First-principles data

B2GP-PLYP-D3(BJ)//ωB97X-D3(BJ) gives the gas-phase dissociation PCl2(NEtMe) → PCl(NEtMe) + Cl (remark: not checked against measurements) a bond dissociation energy at 0 K of 3.43 eV.
HSE06-D3(BJ) on r²SCAN+rVV10 geometries gives an antiparallel bilayer of MgCl2 on H-MoTe2 in AbA CbA stacking (sites lettered from the bottom, anions in capitals, strained to a common lattice) (remark: not checked against measurements; sensitive to the layer spacing, which this method didn't relax) an energy difference ΔE with respect to the AbA BaC stacking order of 7.80 meV per unit cell.
optB88-vdW on rev-vdW-DF2 geometries predicts that an ordered monolayer of the phosphonic acid C12H11O3P (R-PO(OH)2 → RPO3H* + H*, R = biphenyl-4-yl, H* on a surface anion) on HfO2(-111) (monoclinic, clean surface) (4.58 molecules per nm², 2 per cell) (remark: not checked against measurements; a proton has passed between the heads, so the equation gives their average form) has a ΔE_rxn per molecule (vs uncoated surface + gas, negative if favourable) of -3.55 eV.
DFT-PBEsol gives a single Mo atom adsorbed on the H-passivated Si(100)-2×1 surface with one H per dimer atom (remark: the same calculation in r2SCAN+rVV10 missed its lab check on metal adatoms; the adatom is metastable, as it's lower once it enters or rearranges the surface; it lies within the top layers, so is no ordinary adatom) an energy of adsorption from the free atom (negative for stable adsorption) of -4.081 eV.
rev-vdW-DF2 gives SiH(NMe2)3 adsorbed on bare Rh(111) (coverage 1.01 per nm², intact) (remark: partly dissociated, with a bond stretched by over 18%; at best metastable, as a reacted form is lower in r2SCAN+rVV10) a minimum Si-Rh distance between adsorbate Si and surface Rh of 2.31 angstrom.
r²SCAN molecular dynamics predicts that the recoil ejection of O from the surface of amorphous SiO2 with 4.1 Si-CH3 per nm² (kick along the outward normal to the O atom, which has 2 O-Si bonds to the surface and lies 1.86 Å below the highest atom, 1.45 nm² cell at 0 K, one trajectory after a recoil of 10.5 eV) (remark: a learned potential made the glass) has a height of the O atom above its initial position at 4.95 fs of 0.54 angstrom, a height of the O atom above its initial position at 11.02 fs of 1.06 angstrom, a height of the O atom above its initial position at 19.48 fs of 1.55 angstrom, a height of the O atom above its initial position at 31.48 fs of 2.03 angstrom, a height of the O atom above its initial position at 47.98 fs of 2.54 angstrom and a height of the O atom above its initial position at 65.98 fs of 3.01 angstrom.
optB88-vdW//rev-vdW-DF2 predicts that SiCl2N(CH3)2(ads) → SiClN(CH3)2(ads) + Cl(ads) on Si-terminated tetragonal MoSi2(112) (remark: the same calculation in rev-vdW-DF2 missed its lab check) has an energy barrier for the surface reaction from the adsorbed initial state of 0.24 eV.
r²SCAN on HSE06 geometries predicts that substitutional carbon on the silicon site (C_Si) in β-Si3N4 (charge -3, spin 1/2, about C1 symmetry, nucleus: Si with 4 N at 1.72 to 1.77 Å, 2.92 Å from the atom with the most spin) (remark: this charge is never the stable one) has a spin density integrated over the atom's Voronoi cell of 0.016 electrons.
ωB97X-D3(BJ) predicts that gaseous AlMeF2⁺ (doublet, cation of: difluoro(methyl)aluminium) has a ZPE of 1.034 eV, a lowest harmonic frequency of 77 cm^-1 and a highest harmonic frequency ω_max of 3228 cm^-1.
scalar-relativistic CCSD(T) gives an isolated neutral Ga–Tc atom pair (lowest electronic state found, relative to the separate atoms) (remark: not checked against measurements) an interatomic potential at 1.3 Å of 38.18 eV, an interatomic potential at 1.4 Å of 24.41 eV, an interatomic potential at 1.5 Å of 15.33 eV, an interatomic potential at 1.6 Å of 9.179 eV, an interatomic potential at 1.8 Å of 2.449 eV and an interatomic potential at 2 Å of -0.228 eV.
B3LYP-D4/C-PCM gives the first transition state in the aqueous cleavage of the Si-O bond of Si(CH3)3-OSiH3 (a cluster model of a low-k organosilicate) by OH⁻ (3 further explicit waters, etchant at 1 mol/L, associative path; at this point: Si-O forms) a Si(central)–O(leaving) bond length of 1.751 angstrom, an imaginary frequency magnitude of 112 cm^-1, a r(Si–O, forming) of 2.422 angstrom and an angle θ between the incipient bond and the bond to the leaving group (LG) of 180 degrees.
ωB97X-D3(BJ) gives the transition state of the gas-phase reaction Hf(N(CH3)2)3Cp + HOSiH2OSiH2OH → Hf(OSiH2OSiH2OH)(N(CH3)2)3 + CpH (singlet path; second reactant: a molecular model of a pair of neighbouring silanols; surface modeled: silica) (remark: another of the model's groups binds in the highest saddle, which may lie too low) a length of the developing hydrogen–carbon bond of 1.43 angstrom and a MBO(H···C) for the bond being formed of 0.46.
a collision-limit estimate on ωB97M(2)//PBE0-D3(BJ) with Lindemann falloff predicts that the gas-phase reaction BH2OH → BHOH + H (remark: not checked against measurements) has a log10(k_max / s⁻¹) at 300 °C in 100 Pa N2, with k_max an upper bound on the rate constant of -25.9.
DFT-r2SCAN gives an O atom (bonded to 1 In and 2 Ga; 2.54 Å from the defect) at an O vacancy holding one H (charge +1; as H on metal; the missing O was bonded to 1 In and 2 Ga; nearest metals Ga at 1.7 Å, In at 2.2 Å, Ga at 2.8 Å, In at 3.4 Å and Ga at 3.6 Å) in amorphous In-Ga oxide (In:Ga = 1:1) (remark: such values missed their lab check; a learned potential made the glass; includes a lasting rearrangement of the glass) a ¹⁷O quadrupole coupling C_Q (eQV_zz/h) of 6.21 MHz and a ηQ of 0.28.
transition-state theory on r²SCAN-D4//PBE0-D3(BJ) predicts that the gas-phase reaction PH2(NHtBu) → PH + tBuNH2 (remark: not checked against measurements; the products need a change of spin) has a lg(k∞/s⁻¹) at T = 200 °C of -10.4, a lg(k∞/s⁻¹) at T = 300 °C of -6.3 and a lg(k∞/s⁻¹) at T = 400 °C of -3.4.
DFT-r2SCAN predicts that an O atom (neighbours In at 2.06 Å (which has 6 O), In at 2.07 Å (4 O), In at 2.21 Å (6 O); 3.05 Å from the defect) at an O vacancy holding one H (charge 0; as H on metal; the missing O was bonded to 2 In, 1 Ga and 1 Zn; nearest metals Ga at 1.9 Å, In at 2.4 Å, Zn at 2.5 Å, In at 2.6 Å and In at 3.6 Å) in amorphous 3:2:1 indium-gallium-zinc oxide (remark: a learned potential made the glass; it may ionize in a larger cell; this form is never the stable one in HSE06) has a Ns↑ − Ns↓ in the atom's PAW sphere of 0.005 electrons and a np↑ − np↓ within the atomic PAW sphere of 0.077 electrons.
DFT-r2SCAN predicts that a Zn atom (bonded to 4 O; 3.23 Å from the defect) at interstitial H (charge +1; as a hydroxyl; nearest metals In at 2.6 Å, In at 2.6 Å, Ga at 2.7 Å, In at 3.1 Å and Zn at 3.2 Å) in amorphous 10:1:1 indium-gallium-zinc oxide (remark: not checked against measurements; a learned potential made the glass; without the cell's charged background, about 0.2 eV higher per unit of positive charge; with the core hole its sign may differ) has a ΔEB(Zn 1s, initial state) with respect to the pristine-film Zn average of 0.02 eV and a defect-induced initial-state shift in the Zn 1s binding energy of the same atom of 0.02 eV.
r²SCAN+rVV10 predicts that the band of the symmetric Si-C stretch of CH3 bonded to Si (mixed with the skeletal bend at Al bonded to six O; one mode per cell) at the reacting site after the step O-H* + SiMe3Cl → O-SiMe3* + HCl on hydroxyl-terminated α-Al2O3(0001) (15.3 μ-OH/nm²) (1.4 nm² cell) (remark: such values missed their lab check in r2SCAN+rVV10; the product may have lower forms; less sure, as it couples to atoms that were held) has a harmonic frequency of 643 cm^-1.
optB88-vdW//rev-vdW-DF2 gives the reaction Ru(acac)2(CO)* → Ru(acac)2* + CO* on Al-terminated RuAl(100) (acac: acetylacetonate) (remark: the same calculation in rev-vdW-DF2 missed its lab check; the saddle has no imaginary mode on a rigid slab) an energy barrier for the surface reaction from the adsorbed initial state of 1.55 eV.
binary-encounter-Bethe (BEB) theory on Hartree-Fock orbitals with an ωB97M-V threshold gives gaseous IrCp(N2) (name: (cyclopentadienyl)(dinitrogen)iridium) (remark: not checked against measurements; Hartree-Fock's electronic state may differ from DFT's) a k_ion (Maxwellian electrons, kBT = 2 eV) of 1.3e-15 m³/s, a k_ion (Maxwellian electrons, kBT = 3 eV) of 6.9e-15 m³/s, a k_ion (Maxwellian electrons, kBT = 5 eV) of 3.4e-14 m³/s and a k_ion (Maxwellian electrons, kBT = 10 eV) of 1.5e-13 m³/s.
optB88-vdW//rev-vdW-DF2 gives AlH(CH3)2I(a) → AlH(CH3)2(a) + I(a) on the Al-terminated (001) face of θ-CuAl2 (remark: this method puts whole depositions too far uphill) a ΔE_rxn (species adsorbed separately) of 0.05 eV.
PBEsol + Landauer transport gives the N-terminated rock-salt TaN(111) / C11b MoSi2(110) junction (listed from the bottom up, matched at 7:3 surface cells, strained by up to 2.6%, each crystal's close-packed rows turned from the last one's by 19°) (remark: the same calculation in r2SCAN missed its lab check on sharp joins of pure metals; an idealized interface; sensitive to the cell, as the crystal has few channels) an area-specific resistance of 20.8 fΩ m², a ⟨R⟩ for electrons incident from the bottom TaN of 97.6 %, a R̄ for electrons incident from the upper MoSi2 of 68.2 % and an area-normalized Landauer conductance of 0.03977 ×10¹⁵ S/m².
DFT-PBEsol gives Hf0.5Zr0.5O2:Be (Pca2₁, 3.12% cation-site substitution, 1.56% of O sites vacant for charge balance) (stress-free, one quasi-random Zr16Hf15BeO63 cell, single domain, axis 1 the long one and 3 along the polarization as counted from fluorite) (remark: not checked against measurements) an elastic constant C11 of 352 GPa, an elastic constant C22 of 368 GPa, an elastic constant C33 of 359 GPa, an elastic constant C23 of 120 GPa, an elastic constant C13 of 107 GPa and an elastic constant C12 of 138 GPa.
r²SCAN + T-matrix and Boltzmann transport gives substitutional zirconium on the indium site (Zr_In) in rhombohedral ZnInGaO4 (space group R3m, rhombohedral) (ordered model, charge +1, no free-carrier scattering, averaged over directions) (remark: this method missed its lab check on dopants that give free carriers; the defect's scattering is probably a little low; the change in the bonds probably reaches beyond the atoms calculated; the real, disordered material conducts heat much less well) a 300 K lattice thermal conductivity at a defect density of 1E17 cm-3 of 24.8 W/(m K), a phonon thermal conductivity at 300 K and a defect density of 1 × 10¹⁸ cm⁻³ of 24.7 W/(m K), a lattice thermal conductivity at 300 K for a defect concentration of 1 × 10¹⁹ cm⁻³ of 24.6 W/(m K), a lattice thermal conductivity (LTC) with 1 × 10^20 defects/cm^3 at T = 300 K of 23.5 W/(m K) and a kL (300 K, defect conc. 1e21 cm⁻³) of 18.6 W/(m K).
r²SCAN+rVV10 gives tetragonal (P42/nmc) Hf0.5Zr0.5O2 with Ce on 12.5% of the cation sites (clamped to the polar phase's (111) plane at 0% biaxial strain, in its own lowest orientation, one quasi-random Hf14Zr14Ce4O64 cell) (remark: the tetragonal cell is distorted, and is tetragonal only on average) a mean Bader net atomic charge on cerium of 2.41 e, a mean Bader net atomic charge on hafnium of 2.73 e, a mean Bader net atomic charge on zirconium of 2.70 e and a mean Bader net atomic charge on oxygen of -1.34 e.
r²SCAN + T-matrix predicts that substitutional ruthenium on the silicon site (Ru_Si) in 4H-SiC (space group P63mc, hexagonal) (4H polytype, hexagonal (h) Si site, neutral) (remark: not checked against measurements) has a phonon-scattering resonance frequency f_res of 4.4 THz.
r²SCAN+rVV10 gives a neutral Sn atom on Si's site in clean Si(001)-2×1, with its top layer of P (2.36 nm² cell) a mean length of the Sn atom's bonds to the host (in the second atomic layer) of 2.59 Å, a mean length of the Sn atom's bonds to the host (in the third atomic layer (between the dimer rows)) of 2.58 Å, a mean length of the Sn atom's bonds to the host (in the fourth atomic layer (between the dimer rows)) of 2.57 Å, a mean length of the Sn atom's bonds to the host (in the fourth atomic layer (under a dimer row)) of 2.50 Å, a mean length of the Sn atom's bonds to the host (in the sixth atomic layer) of 2.53 Å and a mean length of the Sn atom's bonds to the host (in the ninth atomic layer) of 2.53 Å.
DFT-r2SCAN gives an O atom (bonded to 3 In at 2.07 to 2.15 Å) in amorphous In-Zn oxide (In:Zn = 1:1) (defect-free, quenched sample 3) (remark: such values missed their lab check; a learned potential made the glass) a ¹⁷O quadrupole coupling C_Q (eQV_zz/h) of 2.67 MHz and a ηQ of 0.38.
DD-RSH-CAM predicts that substitutional boron on the phosphorus site (B_P) in zinc blende GaP (space group F-43m, cubic) (remark: may be too deep) has an E_ZPL (electron capture, initial charge -1) of 1.56 eV, a reorganization energy for electron capture by the q = -1 defect of 0.25 eV, an average vibrational quantum for electron capture by a centre of charge -1 of 44 meV, a lower-bound estimate of the Huang–Rhys parameter S for electron trapping in charge state -1 of 5.6, a classical ΔEb for nonradiative electron capture at charge -1 of 1.75 eV and an emission maximum assuming radiative electron capture by a center of charge -1 of 1.31 eV.
a collision-limit estimate on ωB97M-V//PBE0-D3(BJ) with Lindemann falloff gives the gas-phase reaction Ni(CH2CHCH2)Cp → NiCp + CH2CHCH2 (remark: not checked against measurements; unsure, as CCSD(T) disagrees) a log10(k_max / s⁻¹) at 300 °C in 100 Pa N2, with k_max an upper bound on the rate constant of -5.3.
transition-state theory on optB88-vdW//r²SCAN+rVV10 predicts that the reaction O-H* + Si(nPr)(OMe)3 → O-Si(nPr)(OMe)2* + MeOH (Si(nPr)(OMe)3 = trimethoxy(propyl)silane) on a-Ta2O5 with an OH site density of 4.7 sites/nm² (1.27 nm² cell, gas at 10 Pa) (remark: r2SCAN+rVV10 missed its lab check on sticking probabilities; one patch of a glass that a learned potential made; the saddle may be that of another motion; the slab has a lower form) has an activation energy of the reaction from the adsorbed state, from the local Arrhenius slope at 250 °C of 1.09 eV, a log10 k_fwd (k_fwd in s⁻¹, adsorbed reactant) at 250 °C of 2.6 and a log10 of the fraction of impinging molecules that react at 250 °C of -3.7.
PBEsol ΔSCF on r²SCAN+rVV10 geometries gives a Cl atom (in CH3AlCl; bonded to Al, and to Al of the surface) of reacted AlMe2Cl (split into CH3AlCl (on Al and N) and CH3 (on Al)) on clean AlN(10-10) (coverage 1.08 per nm²) (remark: not checked against measurements; other products may be lower) a core-level Cl 2p3/2 binding-energy shift (relative to Cl bonded to Al in gaseous AlMe2Cl) of -0.64 eV.